| Compound | Symmetry | System | Method | Remark | Result |
|---|---|---|---|---|---|
| Sc2TaNbO8 | Cm | - | PBE | doubtful | hole effective mass (harmonic mean over directions) 1.593 mₑ |
| NaInSeTe | C2/m | (100) surface, 4.0 Å film | HSE06@PBE | - | valence band maximum below the vacuum level 6.27 eV |
| iron nickel oxide (FeNi2O4) | #141 | neutral nickel-on-iron antisite, supercell size: 28 atoms | PBE | doubtful: the cells may be in different spin or electronic states, so their differences needn't come from the stated change | density of states N(E) averaged over approximately EF ± 0.4 eV 0.429 states/eV per atom; electron spin polarization in an energy window around EF -73.16 %; total spin moment ms of the cell 6.001 μB |
| HgTe | - | (110) film, about 7 Å thick | HSE06@PBE | - | calculated lowest direct bandgap 1.291 eV |
| indium gallium sulfide (InGaS2) | #160 | freestanding sheet, 2 monolayers | vdW-DF | - | cleavage energy Ecl 0.25 J m⁻² |
| cadmium tin sulfide (CdSnS3) | #155 | antimony substituting for tin, 1 of 6 replaced | PBEsol | - | substitutional energy 0.89 eV |
| lanthanum yttrium lutetium oxide (La2YLuO6) | #156 | (11-20)-oriented surface, thickness t = 7.5 Å | PBEsol | - | nearest-neighbor distance averaged over all atoms 2.193 Å; geometric slab thickness excluding atomic radii 5.995 Å; minimum interatomic distance 2.098 Å |
| C15 HfZn2 | Fd-3m | - | r²SCAN | doubtful | density of states N(E) averaged over approximately EF ± 0.4 eV 0.859 states/eV per atom |
| Sn2Ge5Si | R3m | - | LDA | - | density of states N(E) averaged over approximately EF ± 0.4 eV 0.065 states/eV per atom |
| Lu2VAsS8 | I-4m2 | - | r²SCAN | - | average electron effective mass 0.81 mₑ |
| HgCdSTe | P3m1 | (11-20) surface, 8.7 Å film | WC | doubtful: it includes the strain energy of another functional's geometry | surface energy γ 0.20 J m⁻² |
| hafnium tantalum carbide (HfTa2C3) | #71 | - | r2SCAN+rVV10 | doubtful: it includes the strain energy of another functional's geometry | formation enthalpy -0.92 eV atom⁻¹ |
| potassium iron arsenide (KFe2As2) | #139 | (101)-oriented surface, thickness t = 7.2 Å | PBE | - | magnetic moment per atom 0.65 μB per atom |
| indium gallium arsenide (In4Ga3As7) | #1 | neutral arsenic vacancy defect (next to 2 Ga and 2 In), 28-atom supercell, elemental reference states | AM05 | doubtful: it includes the strain energy of another functional's geometry | formation enthalpy 2.60 eV |
| CsCl-type LiAg(110) surface | - | thickness t = 8.9 Å | PBEsol | doubtful: it includes the strain energy of another functional's geometry | surface energy γ 0.74 J m⁻² |
| YNi2Si2 | I4/mmm | (100) surface, 7.8 Å film | PBEsol | - | workfunction 4.25 eV |
| lanthanum yttrium aluminum oxide (LaYAl2O6) | #155 | - | PBEsol | - | cell volume per atom 10.5 Å³/atom |
| YGe2TaO8 | #82 | - | vdW-DF-C09 | doubtful | hole effective mass (harmonic mean over directions) 1.536 mₑ |
| HfPt2SSe5 | Cm | - | vdW-DF-C09 | doubtful: it includes the strain energy of another functional's geometry | formation enthalpy -0.69 eV atom⁻¹ |
| In3P2Sb(010) surface | #44 | thickness t = 19.3 Å | PBEsol | - | valence band maximum below the vacuum level 4.59 eV |
| Mg4H2O5 | #164 | freestanding sheet, 1-layer | r2SCAN+rVV10 | - | E_vac − E_CBM 0.59 eV |
| Mn2SeTe | #99 | - | LDA | - | magnetic moment per atom 0.72 μB per atom |
| ScInAlGaO6 | #146 | - | SevenNet-0 (machine-learned potential) | - | ΔE_mix vs. R3 ScInAl2O6 and R3 ScInGa2O6 0.896 meV atom⁻¹ |
| SnPtSSe3 | #156 | neutral lithium interstitial, supercell size: 24 atoms | r²SCAN | - | density of states N(E) averaged over approximately EF ± 0.4 eV 0.187 states/eV per atom |